{"formula": "rhombohedral SrTh2(CN2)2N2", "sg": "R-3m", "case": "(11-20) surface plane", "xc": "DFT-r2SCAN", "semilocal ionisation energy [eV]": 3.18, "semilocal electron affinity [eV]": 0.92}
{"formula": "RbV16S4", "sg": "Cmmm", "xc": "DFT-r2SCAN", "remark": "the magnetic order is undecided", "largest atomic moment [μB]": 0.81, "magnetisation [T]": 0.02, "size of the spin polarisation at Fermi level [%]": 19}